Calculated properties

transition state for the gas-phase protolysis reaction Ti(CH3O)I3 + CH3OH → Ti(CH3O)2I2 + HI, singlet-state reaction
functional: ωB97X-D3(BJ)
incipient H–I bond distance: 1.89 Å
MBO(H···I) for the bond being formed: 0.59